IrAuZn₂ (P4/mmm, #123) by r²SCAN → stiffness matrix element C11 272 GPa, stiffness matrix element C12 136 GPa, stiffness matrix element C13 165 GPa, stiffness matrix element C33 210 GPa, stiffness matrix element C44 87.8 GPa, stiffness matrix element C66 93.6 GPa